First-principles data

Within LAK on r²SCAN geometries, a Ga atom (bonded to 5 O; 2.80 Å from the defect) at interstitial H (charge -1; as a hydroxyl; nearest metals In at 2.6 Å, Zn at 2.6 Å, Ga at 2.7 Å, Ga at 2.8 Å and In at 3.0 Å) in am-InGaZnO<sub>4</sub> (remark: such values missed their lab check; a learned potential made the glass; metals trap two of the electrons, and in HSE06 such forms are almost never as stable as charge +1; includes a lasting rearrangement of the glass; the sign means little, as η is near 1) is found to have a C_Q(⁷¹Ga) of -22.6 MHz.